Calculated properties

B4 AlN with 4.17% P occupancy of the anion site, Al48P2N46 supercell, cell shape and volume relaxed to zero stress | r2SCAN+rVV10 (remark: the same calculation in HSE06 missed its lab check) | calculated band gap (counting any defect levels) 4.09 eV
Si, Ga_{Si}-Zn_{Si} associate, charge -1, atom: Zn with 3 Si at 2.32 Å and 1 Ga at 2.88 Å, part of the defect | HSE06 ΔSCF on r2SCAN geometries (remark: such values missed their lab check, which had only other elements; one k-point can split like atoms by about 0.3 eV) | core-level Zn 2p binding-energy shift (relative to Zn on Si's site at charge -2) 1.04 eV
Ti(OiPr)4 adsorbed on TiN(111), with a full layer of O in the places of the next N, molecular adsorption, coverage 0.68 nm⁻² | rev-vdW-DF2 (remark: an idealized termination; a bond of the surface opens) | shortest bond from adsorbate O to surface Ti 2.15 Å
gas-phase ion-pair formation e⁻ + MoCl3(OiPr) → MoCl2(OiPr)⁺ + Cl⁻ + e⁻ | B2GP-PLYP-D3(BJ)//ωB97X-D3(BJ) (remark: not checked against measurements) | thermochemical threshold energy at 0 K 7.57 eV
MgO [Fm-3m, No. 225], shear plane (001), shear direction [100], remaining stresses zero | r²SCAN | shortest Mg-O distance (among the unstrained crystal's neighbours, at the highest stress) 2.04 Å | longest Mg-O distance (among the unstrained crystal's neighbours, at the highest stress) 2.35 Å
two-atom system of uncharged Cl and Tc in free space, lowest-energy state found, with respect to the isolated atoms | scalar-relativistic ωB97M-V (remark: not checked against measurements) | interaction energy (1.2 Å apart) 43.77 eV | interaction energy (1.3 Å apart) 27.34 eV | interaction energy (1.4 Å apart) 16.75 eV | interaction energy (1.5 Å apart) 9.638 eV | interaction energy (1.6 Å apart) 4.461 eV | interaction energy (1.8 Å apart) -1.028 eV
Si(OEt)4 adsorbed on bare W(110), coverage 0.88 per nm², reacted: split into SiC6H15O3 (on W) and C2H5O (on W), 1 Si-O bond opened | vdW-DF2 (remark: the same calculation in r2SCAN+rVV10 missed its lab check; other products may be lower) | reactive adsorption energy from the gas (negative if exothermic) -1.81 eV
wurtzite Al0.75Sc0.25N with Si on 18.8% of the cation sites and compensating vacancies on 6.25% of the cation sites, stress-free, one quasi-random Al24Sc12Si9N48 cell | r2SCAN+rVV10 | mean Born effective charge of Al (perpendicular to c) 2.64 e | mean Born effective charge of Al (along c) 2.79 e | mean Born effective charge of Si (perpendicular to c) 3.29 e | mean Born effective charge of Si (along c) 3.34 e | mean Born effective charge of Sc (perpendicular to c) 3.06 e | mean Born effective charge of Sc (along c) 3.39 e
B2 ScCu, single-crystalline, (001) top surface, I ∥ [100], specularity parameter p = 0 at all surfaces | r2SCAN + a Boltzmann size-effect model (remark: not checked against measurements; its bulk resistivity comes from a calculation that missed its lab check) | square-wire resistivity at 295 K (5 nm wide) 33.1 μΩ cm | square-wire resistivity at 295 K (10 nm wide) 27.7 μΩ cm | square-wire resistivity at 295 K (20 nm wide) 25.1 μΩ cm
conversion of aqueous [Bi(H2O2)(OH)(H2O)4]²⁺ to [Bi(HO2)2(H2O)4]⁺ by uptake of HO2⁻ and loss of H2O, ligand, in any protonation state: peroxide | ωB97M-V/C-PCM//B3LYP-D4 with no outer waters (remark: the same calculation in ωB97M-V/SMD missed its lab check) | log10 of the binding constant at 25 °C 28.7
wurtzite-type GaN with zinc substituted on 25% and tungsten on 8.33% of the cation sites, 0 GPa, Ga32Zn12W4N48 quasirandom supercell, single configuration | r2SCAN+rVV10 (remark: not checked against measurements; the gap is narrow, which makes responses unsure) | static permittivity perpendicular to c (at fixed strain) 12.22 | static permittivity along c (at fixed strain) 13.29
bulk GaF3 [R-3c], etch reaction GaF3(s) + HI(g) → GaF2I(g) + HF(g) | rev-vdW-DF2//r2SCAN+rVV10 (remark: only r2SCAN+rVV10 has a lab check's verdict) | overall reaction energy per atom removed 1.58 eV
LaRhSi [P213], r2SCAN structure | r2SCAN+SOC | mean Fermi velocity 3.79 ×10⁵ m/s
Cl-terminated rutile TiO2(110) with terminal and bridging chlorine coverages of 2.6 and 2.6 nm⁻², respectively, etch step *TiCl + *O + HF(g) + HF(g) → *TiCl-F + *O-H + HF(g) (HF splitting its H-F bond over TiCl and O, with a second HF as the proton's relay), in-plane supercell area: 1.15 nm2 | HSE06-D3(BJ)//r2SCAN+rVV10 (remark: not checked against measurements; includes the strain of a crowded layer; other bonds change too; sensitive to the slab's thickness; the product isn't quite the equation's) | reaction energy (from the separated reactants to the separated products) -1.12 eV | reaction energy (from the separated reactants to the adsorbed products, before desorption) -1.72 eV | desorption energy of the gaseous product 0.60 eV
beta-Si3N4 [P63/m, No. 176], point defect Pt_{i}, spin-polarized, total moment 0 μB at charge state 0 and 1 μB at charge state -1 | HSE06 (remark: one charge is never the lowest (negative U); such energies were too low in their lab check) | vertical emission energy if radiative (electron capture at charge 0) 0.45 eV | vertical photoionization energy (electron release from charge -1) 2.60 eV | vertical emission energy if radiative (hole capture at charge -1) 3.17 eV | vertical photoionization energy (hole release from charge 0) 5.32 eV
TiSi [Pnma, No. 62], freestanding NW (wire axis ∥ [010], D = 0.85 nm), 14 atoms per unit cell, composition Ti7Si7 | PBEsol on rescaled r2SCAN geometries (remark: this method missed its lab check on elements' work functions) | work function 3.87 eV
pristine Mo(110), surface Mo atom (bonded to 10 Mo, and to Mo and Cl of the adsorbate; 0.1 Å above the adsorbate-free surface's top heavy atom; one of 2 alike) beside reacted MoOCl4 (split into ClMoO (on Mo) and 3 × Cl (on Mo)), coverage = 0.89/nm2 | PBEsol ΔSCF on r2SCAN+rVV10 geometries (remark: its lab check passed, but had no case like this; other products may be lower) | core-level Mo 3d5/2 binding energy (from the Fermi level, calibrated to one measured line) 227.83 eV | core-level Mo 3d5/2 binding-energy shift (relative to the substrate's own line) -0.07 eV
InGaZnO4 (amorphous, low density, 5.53 g/cm³), In atom (neighbours O at 2.03, 2.04, 2.06 and 2.09 Å; nearest metal Ga at 3.37 Å; 2.83 Å from the defect) at an O vacancy (charge +1; the missing O was bonded to 3 In and 1 Zn; nearest metals In at 1.9 Å, Zn at 2.2 Å, In at 2.5 Å, In at 2.8 Å and In at 2.9 Å) | r²SCAN (remark: a learned potential made the glass; this form is never the stable one in HSE06) | net s spin on the atom (in its PAW sphere) 0.007 electrons | net p spin on the atom (in its PAW sphere) 0.002 electrons | net d spin on the atom (in its PAW sphere) 0.001 electrons
the reaction RhH(CO)4* + O* → RhH(CO)3* + CO2* on Rh(111) | rev-vdW-DF2 (remark: this method missed its lab check; a bond is so stretched that an adsorbate may be little more than its pieces; the barrier may be far too high, as the path may not begin at the reactant's lowest pose; only an estimate, as no saddle converged) | activation barrier from the separately adsorbed reactants 1.36 eV
gas-phase reaction MgCpBr → MgCp + Br | r2SCAN-D4//PBE0-D3(BJ) (remark: not checked against measurements) | bond dissociation enthalpy at 298 K 412.0 kJ/mol
ZrCl4 on the bare (111) surface of bixbyite In2O3, molecular adsorption, coverage 0.56 nm⁻² | ωB97M-V//r2SCAN+rVV10 (remark: not checked against measurements; partly dissociated, with a bond stretched by over 18%; at best metastable, as a reacted form is lower in r2SCAN+rVV10) | adsorption energy (negative if bound) -3.03 eV
gaseous SiF3(OAc), name: (acetato)trifluorosilane | binary-encounter-Bethe (BEB) theory on Hartree-Fock orbitals with an ωB97M-V threshold (remark: not checked against measurements) | total electron-impact ionization cross section at 12 eV 0.0398 Å² | total electron-impact ionization cross section at 15 eV 0.270 Å² | total electron-impact ionization cross section at 20 eV 1.35 Å² | total electron-impact ionization cross section at 30 eV 4.80 Å² | total electron-impact ionization cross section at 50 eV 8.67 Å² | total electron-impact ionization cross section at 70 eV 10.3 Å²
interstitial hydrogen near the interface between amorphous SiO2 and the underlying amorphous InGaZnO4, site in a-InGaZnO4 at 0.9 Å from interface no. 1, bound to 1 O in the +1 state and to 2 Ga in the -1 state | HISS (remark: one site in one model; the same calculation in HSE06 missed its lab check) | effective correlation energy U (charge 0) -4.30 eV
slab model of the tetragonal Hf0.5Zr0.5O2 (112) surface (P42/nmc, free-standing, 8 cation layers), alternating Hf/Zr planes, 2 F substituting for each of 2 O per 37 Å² per side, indexed to a 3.6 × 3.6 × 5.2 Å cell | r2SCAN+rVV10 (remark: not checked against measurements) | change from the bulk in the spacing between cation layers 1 and 2 (counted from the surface, mean of both faces) -5.2 % | change from the bulk in the spacing between cation layers 2 and 3 (counted from the surface, mean of both faces) 5.9 % | change from the bulk in the spacing between cation layers 3 and 4 (counted from the surface, mean of both faces) -0.9 % | change from the bulk in the spacing between cation layers 4 and 5 (counted from the surface, mean of both faces) 2.8 %